First-principles data

[DFT-r2SCAN] BeWO9P2 (#13): net magnetic moment = 0.0 μB per atom